Computed values

| Formula | Symmetry | Functional | Bulk elastic modulus [GPa] |
|---|---|---|---|
| Gd3NSe3 | Pnma | r2SCAN | 62 |
| Ba3Mn2S7 | I4/mmm | r2SCAN | 55 |
| HfFe6Si6 | P6/mmm | r2SCAN | 169 |
| Ta3BC2 | I4/mmm | r2SCAN | 314 |
| ScNbFe4 | F-43m | r2SCAN | 136 |
| CaBiIn2Te4 | P2/m | r2SCAN+rVV10 | 41 |
| BaSc2Sb2O | P4/mmm | r2SCAN+rVV10 | 60 |
| CrSbO2F6 | P-1 | r2SCAN+U+rVV10 | 23 |